Calculated properties

ReO3-type WO3, +1.5% biaxial strain parallel to (001) | BLYP | lowest optical phonon at the zone centre (negative if imaginary): -349.6 cm⁻¹
YLaP2 (space group P4/mmm) | DFT-LDA | lowest optical phonon at the zone centre (negative if imaginary): 104.7 cm⁻¹
ZnMnTa (space group Ama2) | PET-OMat-S (machine-learned potential) | lowest optical phonon at the zone centre (negative if imaginary): 56.42 cm⁻¹
Zn2Cd2S3Se (space group Pmm2) | PET-MAD-S 1.6+D3(BJ) (machine-learned potential) | lowest optical phonon at the zone centre (negative if imaginary): 38.43 cm⁻¹
BPS4 (space group I222), +3.6% biaxial strain parallel to (001) | PBEsol+D3(BJ) | lowest optical phonon at the zone centre (negative if imaginary): 95.77 cm⁻¹
InTaO4 (space group Cmmm), +2% biaxial strain in the (100) plane | DFT (PBE) | lowest optical phonon at the zone centre (negative if imaginary): -112.4 cm⁻¹ | mean electronic relative permittivity: 5.067 | long-wavelength refractive index (mean over directions): 2.251
VWO4 (space group P21/c) | MACE-MPA-0 (machine-learned potential) | lowest optical phonon at the zone centre (negative if imaginary): 93.81 cm⁻¹
epsilon-FeSi (space group P213), under uniaxial strain of -0.8% in the [111] direction | DFT (PBEsol) | lowest optical phonon at the zone centre (negative if imaginary): 213.5 cm⁻¹
YHfCoNi (space group Pmc21) | SevenNet-0 (machine-learned potential) | lowest optical phonon at the zone centre (negative if imaginary): 71.72 cm⁻¹
TiS2 (space group P-3m1), +1.2% biaxial strain parallel to (0001) | GFN1-xTB (tight binding) (remark: doubtful: it relaxed to a cell whose proportions differ from the given one's by over 8%) | lowest optical phonon at the zone centre (negative if imaginary): 216.8 cm⁻¹
InScY2N4 (space group Cm), +2% biaxial strain parallel to (001) | DFT (PBEsol) | lowest optical phonon at the zone centre (negative if imaginary): 89.52 cm⁻¹ | mean electronic relative permittivity: 9.631 | long-wavelength refractive index (mean over directions): 3.103
ZnCa2N2 (space group I4/mmm), uniaxially strained by +2.4% along [110], zero transverse strain | DFT (PBE) | lowest optical phonon at the zone centre (negative if imaginary): 136.8 cm⁻¹